Computed values

r²SCAN run on CsO6Ti3 (No. 63) finished: elongation of the equilibrium shape = 1.01, flatness of the equilibrium shape = 1.89, share of the equilibrium shape on its main form of face = 49 %, mean surface energy of the equilibrium shape = 0.48 J/m², formation energy of a 5 nm particle = -3.022 eV per atom, sphericity of the equilibrium shape = 0.82
r²SCAN run on LaNb3O9 (No. 12) finished: elongation of the equilibrium shape = 1.2, flatness of the equilibrium shape = 1.11, share of the equilibrium shape on its main form of face = 28 %, mean surface energy of the equilibrium shape = 0.93 J/m², formation energy of a 5 nm particle = -3.005 eV per atom, sphericity of the equilibrium shape = 0.90
r2SCAN+rVV10 run on As4Cs2In2K2Mg (No. 12) finished: elongation of the equilibrium shape = 2.1, flatness of the equilibrium shape = 1.33, share of the equilibrium shape on its main form of face = 31 %, mean surface energy of the equilibrium shape = 0.31 J/m², formation energy of a 5 nm particle = -0.584 eV per atom, sphericity of the equilibrium shape = 0.82
r²SCAN run on Ge4Pd9Rb3Si2 (No. 74) finished: elongation of the equilibrium shape = 1.07, flatness of the equilibrium shape = 1.06, share of the equilibrium shape on its main form of face = 36 %, mean surface energy of the equilibrium shape = 0.81 J/m², sphericity of the equilibrium shape = 0.94
r2SCAN+rVV10 run on In7NaSb7 (No. 156) finished: elongation of the equilibrium shape = 1, flatness of the equilibrium shape = 1.15, mean surface energy of the equilibrium shape = 0.53 J/m², formation energy of a 5 nm particle = -0.074 eV per atom, sphericity of the equilibrium shape = 0.86
r²SCAN run on SSc2Zn (No. 63) finished: elongation of the equilibrium shape = 1.01, flatness of the equilibrium shape = 1.36, share of the equilibrium shape on its main form of face = 51 %, mean surface energy of the equilibrium shape = 0.89 J/m², formation energy of a 5 nm particle = -1.098 eV per atom, sphericity of the equilibrium shape = 0.84
r²SCAN run on Br7La8Ni4 (No. 12) finished: elongation of the equilibrium shape = 1.76, flatness of the equilibrium shape = 1.34, share of the equilibrium shape on its main form of face = 37 %, mean surface energy of the equilibrium shape = 0.39 J/m², formation energy of a 5 nm particle = -1.236 eV per atom, sphericity of the equilibrium shape = 0.83
r²SCAN run on As3BiO6 (No. 2) finished: elongation of the equilibrium shape = 1.51, flatness of the equilibrium shape = 5.92, share of the equilibrium shape on its main form of face = 78 %, formation energy of a 5 nm particle = -1.268 eV per atom